C6H6N2S [P21/c]; r2SCAN+rVV10; elastic constant (C44) 8.7 GPa; elastic constant (C55) 3.3 GPa; elastic constant (C66) 4.2 GPa; elastic constant (C15) 2.6 GPa; elastic constant (C25) -0.4 GPa; elastic constant (C35) -0.3 GPa
Sc6Rh2Au [Immm]; DFT (r2SCAN); states at Fermi level with spin-orbit coupling 0.84 per eV per atom
Lu5Si3 [P63/mcm, No. 193]; DFT (r2SCAN); field gradient Vzz (Si) 2.91 ×10²¹ V/m²; field gradient's asymmetry (Si) 0.15
CuMnTiS4 [Imma, No. 74]; DFT (r2SCAN); magnetisation 0.37 T; spin polarisation at Fermi level 94 %